{"formula": "HfZr4C4N", "sg": "I4/mmm", "xc": "GGA-PBEsol", "volume [Å³/atom]": 12.5}
{"formula": "ordered PdSi₀.₅Ge₂.₅P₂", "sg": "P1, no. 1", "xc": "GGA-PBEsol", "volume [Å³/atom]": 18.2}
{"formula": "ordered Cs₂Te₀.₅Se₂.₅", "sg": "Cm, no. 8", "xc": "r²SCAN", "volume [Å³/atom]": 39.8}
{"formula": "Al2 Ga8 Ir1 Rh1", "sg": "I422, no. 97", "xc": "OFR2", "volume [Å³/atom]": 16.2}